formula & symmetry & system & experiment & functional & result \\
\hline
Co4Al3Si & R3 & +5.4% shear strain between [1-100] and [0001] & - & DFT (r2SCAN) & mean nearest-neighbour distance 2.311 Å; d$_{min}$(Al–first shell) 2.342 Å; longest Al bond length in the first coordination shell 2.885 Å \\
YLuCu2Si2 & P-6m2 & - & - & PET-OMat-S (machine-learned potential) & ΔH$_f$ -0.67 eV atom⁻¹ \\
Zr2TiSe3Te3 & P3m1 & at 4.5 GPa & - & PBEsol+DMFT & largest long-lived d-shell local moment in the paramagnetic state 0.095 Bohr magnetons; maximum instantaneous local moment of a d shell 1.546 Bohr magnetons; quasiparticle mass renormalization 1.053 \\
Hg$_3$Zn$_2$STe$_4$ & R3m, no. 160 & - & - & Stillinger-Weber (force field) & bulk elastic modulus 48 GPa \\
Ni$_5$GaP & P4/mmm, no. 123 & on the lattice of Pd5GaP & - & AM05 & mean density of states in a window of roughly ±0.2 eV centred on E$_F$ 0.363 states/eV per atom \\
LaCoPb & P4/nmm, no. 129 & - & - & DFT (PBEsol) & ΔH$_f$ -0.25 eV atom⁻¹ \\
Pb$_2$Sn$_2$MgCdTe$_6$ & C2, no. 5 & - & - & DFT (PBEsol) & ΔH$_f$ -0.38 eV atom⁻¹ \\
BaTi$_2$HfO$_6$ & P4/mmm, no. 123 & - & - & LAK & calculated bandgap 0.00 eV \\
ScCsSe$_2$O$_8$ & P$\bar{3}$m1, no. 164 & - & - & DFT (r2SCAN) & absorption edge at α = 10 μm⁻¹ 5.267 eV; spectral reflectance at 589 nm 6.921 %; n(589 nm) 1.714; optical extinction coefficient at a wavelength of 589 nm 0.000; n(193 nm) 1.669; optical extinction coefficient at a wavelength of 193 nm 0.720 \\
NiAs-type IrSn & P6$_3$/mmc, no. 194 & at 6 GPa & IrSn (NiAs type, P63/mmc) at ambient pressure: a = 3.988, c = 5.567 Å (298 K) & DFT (r2SCAN) & unit-cell parameter a 3.943 Å; unit-cell edge length c 5.603 Å; crystal density 13.69 g/cm^3; mean nearest-neighbour distance 2.673 Å; d$_{min}$(Sn–first shell) 2.673 Å; longest Sn bond length in the first coordination shell 2.673 Å \\
CsBrF$_6$ (cesium hexafluorobromate) & R$\bar{3}$m, no. 166 & - & - & hybrid DFT (HSE06) & absorption edge at α = 10 μm⁻¹ 5.258 eV; spectral reflectance at 589 nm 5.464 %; n(589 nm) 1.610; optical extinction coefficient at a wavelength of 589 nm 0.000; n(193 nm) 1.057; optical extinction coefficient at a wavelength of 193 nm 0.000 \\
CoIr$_6$Al & P4/mmm, no. 123 & - & - & PBEsol+DMFT & calculated bandgap 0.00 eV \\